Calculated properties

According to DFT (r2SCAN), the dilute limit of Cd doping in Zr<sub>2</sub>Mo<sub>2</sub>C<sub>3</sub> in C2/m has an enthalpy of solution of Cd substituting for Zr of 2.95 eV, an E<sub>sol</sub>(Cd_Zr) at the solubility limit of 2.95 eV and a volume change per Cd atom substituting for Zr of 2.0 Å3.